v2-sregTM predicts that zirconium substituting for indium in InTe (space group Fm-3m) (1 in every 16 substituted) has an average DOS within approximately ±0.4 eV of the Fermi level of 0.452 states/eV per atom.